Simulation summary

Lu₂GeSiO₇ in Cm | DFT-PBE | mean distance from Lu to its 6 nearest neighbours: 2.227 Å